Formula; Space group; System; Method; Remark; Result
monoclinic ordered ZnAl0.5In0.5NO; Pc; -; PBEsol; -; electron band mass 0.16 m₀
rhombohedral ordered Hf0.25Zr0.75Se2; R-3m; neutral Hf-on-Zr antisite defect, 24-atom cell, chemical potentials of the pure elements; rVV10; -; energy of formation 0.1 eV
Cs4SSe; R-3m; neutral Cs vacancy (10-fold site), 24-atom cell, from the pure elements; LDA; doubtful: it includes the strain energy of another functional's geometry; energy of formation 2.7 eV
monoclinic ordered Mg0.25Cd0.75S0.5Te0.5(010) surface; Cm; film 10.9 angstroms in thickness; SCAN+rVV10; -; electron affinity χ 3.9 eV
PtGaAl4; I41/amd; -; r²SCAN; -; E_form -0.6 eV per atom
monoclinic ordered Hg0.2Zn0.8S0.8Se0.2; Cm; neutral S vacancy (site 1 of 4), 30-atom cell, chemical potentials of the pure elements; r²SCAN; -; energy of formation 4.0 eV
monoclinic MgPbSn4Se6; P2/m; neutral Se vacancy (site 3 of 4), 24-atom cell, chemical potentials of the pure elements; vdW-DF2; doubtful: it includes the strain energy of another functional's geometry; energy of formation 1.5 eV
monoclinic HfNb5C4(100) surface; C2/m; film 19.9 angstroms in thickness; r2SCAN+SOC; -; calculated band gap Eg 0.0 eV